Simulation summary

zinc-blende cuprous bromide, +2% (001) biaxial strain / GFN1-xTB (tight binding) / strain-induced change in total energy: 2.104 meV/atom / average in-plane stress (σxx + σyy)/2 (tensile > 0): 0.683 GPa